At the HSE03 level, HfThSi₂O₈ (I4̄m2, #119) (remark: doubtful: it includes the strain energy of another functional's geometry) shows an energy of mixing from ThSiO4 and HfSiO4 in the I41/amd structure of 62.92 meV/atom.